compound  space group  system  theory  remark  result  experiment
HgP2 (mercury phosphide)  Pna21, #33  +1.5% axial strain along [001] at fixed cross-section  DFT (PBEsol)  without LO-TO splitting  highest zone-center phonon frequency 450 cm-1  -
AgCd2GaS4 (silver cadmium gallium sulfide)  I-42m, #121  -  DD-r2SCANH  -  calculated band gap 2.5 eV  AgCd2GaS4 (orthorhombic, Pmn21): optical gap 2.15 eV (300 K)
SrMgAuAg intermetallic  R3m, #160  -  HSEsol  -  calculated band gap 0.0 eV  -
Zr3C2P  P63/mmc, #194  -  PET-MAD-S 1.6 (machine-learned potential)  without LO-TO splitting  highest zone-center phonon frequency 576 cm-1  -
Hf3SSe2Te3  P3m1, #156  -3% (0001) biaxial strain  optB86b-vdW  -  calculated band gap 0.0 eV  -
Pd2SO  Fmmm, #69  -  DFT (r2SCAN)  -  mean distance from S to its 4 nearest neighbours 2.235 Å  -
NbIrSi2 (niobium iridium silicide)  Pmc21, #26  -  DFT (PBEsol)  -  formation energy -0.5 eV/atom  -
NbTaO2Br4I2  Cm, #8  uniaxial strain ε = +1.6% along [001]  rVV10  -  energy relative to the unstrained cell 0.416 meV/atom; uniaxial stress, positive in tension 0.299 GPa  -